Simulation summary

crystal  symmetry  case  functional  result
NbP2Ta  Cm, no. 8  -  PBE  E_f -1.0 eV atom⁻¹
PbSn3O4  P4mm  sheet, 2 layers  HSE06@PBE  calculated E_gap 1.8 eV